CdSn3O4 in P4mm was studied in DFT-PBE, where its calculated band gap equals 0.5 eV. TiNiGe2 in Pmn21 (-1.5% biaxial strain in the (001) plane) was studied in DFT (LDA), where its calculated band gap equals 0.0 eV. Within HSE06@PBE, PbFCl-type BaFCl (at p = 4.5 GPa) is found to have a calculated band gap of 6.7 eV. FeO4 in C2/c was studied in rev-vdW-DF2, where its calculated band gap equals 0.7 eV.